Simulation summary

## zinc-blende CdTe, substitutional Cu on the Cd site
r²SCAN+rVV10 with HSE06 band edges results
remark: a further charge may be stable; this method missed its lab check
upper limit of the stable charge-state range: 0.00 e
lower end of the stable charge-state range: -1 e

## cubic AlAs, Mg interstitial defect
HSE results
remark: a further charge may be stable; a lower state may be missing; this method missed its lab check
upper limit of the stable charge-state range: 2 e

## MgO [Fm-3m], Fe on Mg's site
r²SCAN with HSE06 band edges results
remark: the carriers may be the host's own; a charge may not be stable; this method missed its lab check
upper limit of the stable charge-state range: 3 e

## monoclinic O3W [P21/c, #14], P interstitial defect
r²SCAN with HSE06 band edges results
remark: a lower state may be missing; a charge may not be stable; a further charge may be stable
upper limit of the stable charge-state range: 5 e